Simulation summary

Task: estimate the r2SCAN result for Be [P63/mmc].
Answer: compression modulus 125 GPa
Experiment gives Be (P63/mmc) a bulk modulus of 119 GPa (isothermal).

Task: estimate the OFR2 result for Ni2NbAl [Fm-3m].
Answer: atomic volume 13.1 Å³/atom